{"formula": "BaCsN3O6", "sg": "R3", "xc": "MACE-MPA-0 (machine-learned potential)", "lowest q = 0 optical phonon frequency ν_opt (minus sign if imaginary) [cm^-1]": 50.89}